Computed values

Task: estimate the HSE06 result for Mg on Ga's site near the interface of amorphous SiO2 on amorphous InGaZnO4 (2.7 Å into the amorphous InGaZnO4 from interface 1) (remark: one site in one model; involves a charge at which the stack's own anions bond to each other; this method missed its lab check).
Answer: Et − Ev (+1/-1), a-InGaZnO4 1.19 eV